{"compound": "TiIrGe", "space_group": "P-6m2", "method": "RPA@r2SCAN", "formation enthalpy [eV/atom]": -0.72}